Compound; Functional; Remark; Result
Cr(110) contact to Sc2Si2O7(010); r2SCAN+rVV10 with HSE06 band edges; this method failed a lab check: a barrier's change between two metals on one substrate; "barrier height Φ_Bn 2.09 eV; barrier height Φ_Bp 4.29 eV"
NbRh3(110) contact to TiS3(10-1); r2SCAN+rVV10 with HSE06 band edges; this method failed a lab check: a barrier's change between two metals on one substrate; "barrier height Φ_Bn 0.25 eV; barrier height Φ_Bp 0.84 eV"
CdZnTe2(110) covered by LaIr5; r2SCAN with HSE06 band edges; this method failed its lab check; "barrier height Φ_Bn 0.26 eV; barrier height Φ_Bp 1.22 eV"
PdTe(0001) contact to NiTiO3(0001); r2SCAN+rVV10 with HSE06 band edges; this method failed a lab check: a barrier's change between two metals on one substrate; "barrier height Φ_Bn 2.17 eV; barrier height Φ_Bp 2.00 eV"
Ta2C(0001) contact to B6P(01-12); r2SCAN+rVV10 with HSE06 band edges; this method failed a lab check: a barrier's change between two metals on one substrate; "barrier height Φ_Bn 1.13 eV; barrier height Φ_Bp 2.08 eV"
MgF2(110) (rutile type)–Au(111) interface; r2SCAN+rVV10 with HSE06 band edges; -; barrier height Φ_Bn 3.73 eV
GaAs(100) covered by HfOs; r2SCAN with HSE06 band edges; this method failed its lab check; "barrier height Φ_Bn 0.36 eV; barrier height Φ_Bp 0.87 eV"
Cu2GeTe3(010) contact to cubic GeTe(110); r2SCAN+rVV10 with HSE06 band edges; this method failed a lab check: a barrier's change between two metals on one substrate; "barrier height Φ_Bn 0.43 eV; barrier height Φ_Bp -0.15 eV"